DFT results

Formula & Space group & Case & Theory & Remark & Result \\
\hline
copper aluminate spinel & - & neutral $\mathrm{V_{Cu}}$ center, 28-atom host supercell & N12 & doubtful: the run may have ended in a false, metastable or unconverged electronic or spin state & electronic density of states near the Fermi level (within about 0.4 eV) 0.521 states/eV per atom; electron spin polarization in an energy window around E$_{F}$ -46.34 %; net magnetic moment of the simulation cell (spin only) 3.934 μB; largest single-site spin moment (m$_{max}$) 0.693 μB \\
Ca6AuAg & I4/mmm & - & r2SCAN & - & theoretical bandgap 0.00 eV \\
(11$\bar{2}$0) Zn$_{3}$HgSTe$_{3}$ surface & P3m1, no. 156 & t$_{film}$ = 4.2 Å & HSE12s & - & ionization potential 6.17 eV \\
MnNaRb$_{2}$F$_{6}$ & - & (100)-cut slab, approx. thickness 12 Å, Br instead of the outermost F & r2SCAN & - & electronic density of states near the Fermi level (within about 0.2 eV) 0.071 states/eV per atom; electron spin polarization in an energy window around E$_{F}$ 62.63 %; largest single-site spin moment (m$_{max}$) 4.137 μB \\
L12 Cu$_{3}$Pd & Pm$\bar{3}$m, no. 221 & $\mathrm{Ta_{Cu}}$ center, substitution level 1/24 & r2SCAN & - & unit-cell edge length a 3.692 Å; average bond length at the dopant site (12 nearest neighbors) 2.643 Å; relative change in mean atomic volume 1.618 % \\
Co3Pd5 & P4/mmm & - & SevenNet-0 (machine-learned potential) & - & elastic stiffness coefficient c$_{44}$ 77.93 GPa; Poisson's ratio from the Hill-averaged bulk and shear moduli 0.346 \\
Cu$_{12}$Ca & C2/m, no. 12 & neutral $\mathrm{C_{i}}$ center, 26-atom host supercell & PBEsol & - & electronic density of states near the Fermi level (within about 0.4 eV) 0.344 states/eV per atom \\
Zn$_{2}$HgTe$_{3}$ & Imm2, no. 44 & - & HISS+SOC & - & theoretical bandgap 1.32 eV \\
ZnGa2SnN4 & I-4 & neutral O interstitial, 40-atom cell & HLE16 & - & theoretical maximum gap around the Fermi energy 1.292 eV; theoretical HOMO-LUMO gap 1.292 eV \\
(100) Ga$_{2}$Mg$_{4}$Sr surface & Cmmm, no. 65 & t$_{film}$ = 11.3 Å & LDA & - & electronic density of states near the Fermi level (within about 0.2 eV) 0.569 states/eV per atom \\
(110) PtSrO$_{3}$ surface & Cmcm, no. 63 & t$_{film}$ = 9.2 Å & HSE06 & - & electron affinity 3.94 eV \\
MgPtTe & F-43m & neutral Mg vacancy, 24-atom cell & LDA & - & electronic density of states near the Fermi level (within about 0.4 eV) 0.187 states/eV per atom \\
Sn$_{3}$Ge$_{4}$SeTe$_{6}$ & Cm, no. 8 & neutral $\mathrm{Se_{Te}}$ center (site 6 of 6), 42-atom host supercell & HSE06 & - & theoretical maximum gap around the Fermi energy 0.320 eV; theoretical HOMO-LUMO gap 0.320 eV \\
(010) Zn$_{2}$Hg$_{3}$SeTe$_{4}$ surface & Imm2, no. 44 & t$_{film}$ = 6.6 Å & HISS & - & theoretical bandgap 1.82 eV \\
(11$\bar{2}$0) Al$_{4}$GaAsSb$_{4}$ surface & R3m, no. 160 & t$_{film}$ = 6.4 Å & r2SCAN & - & mean NN distance 2.596 Å; slab thickness between the outermost nuclei 4.896 Å; separation of the closest pair of atoms 2.424 Å \\
Mg3RhIn3 & P63/mmc & - & LAK & - & electronic density of states near the Fermi level (within about 0.4 eV) 0.346 states/eV per atom \\